According to RPA@r2SCAN, LiAsF6 (Fm-3m) has a ΔH_f of -2.55 eV/atom. At the PBEsol+D3(BJ) level, Mg4CdZnO6 (P2/m) shows a ΔH_f of -2.50 eV/atom. At the MS0 level, InAlBSb₃ (P3m1, No. 156) shows a ΔH_f of 0.22 eV/atom. At the optB88-vdW level, NbZr₂CN₂ (I4mm, No. 107) (remark: doubtful: it includes the strain energy of another functional's geometry) shows a ΔH_f of -1.41 eV/atom. At the MACE-MPA-0 (machine-learned potential) level, Li₂UO₄ (I4/mmm, No. 139) shows a ΔH_f of -2.70 eV/atom. When Li2UO4 (Pnma) is measured, the formation enthalpy is -1968.2 kJ/mol (298.15 K). At the GGA-PBEsol level, BaPd₂ (P6/mmm, No. 191) shows a ΔH_f of -0.40 eV/atom. According to r²SCAN, Mg₂Zn₃S₂Se₃ (R3m, No. 160) has a ΔH_f of -1.14 eV/atom. According to HSE06+D3(BJ), PtNb2S4Se2 (C2/m) has a ΔH_f of -0.98 eV/atom.